Computed values

thermal ALD of Cu on Cu(111) from Cu(P(CH3)3)Cp, then N2O (doses: 10 Pa for 2 s then 100 Pa for 10 s, with 5 s purges) was studied in a mean-field microkinetic model on optB88-vdW//rev-vdW-DF2 (worse than guessing on published processes) (remark: this model missed its lab check; the precursor already loosens a ligand as it lands; the model has no sink for the precursor's carbon, so any that stays limits growth; saturation is unsure, as dense layers rebuild the surface; self-limited growth), where its net growth per cycle (GPC) of Cu at 300 °C equals 4.8 atoms/nm² and its net growth per cycle (GPC) of Cu at 400 °C equals 5.5 atoms/nm².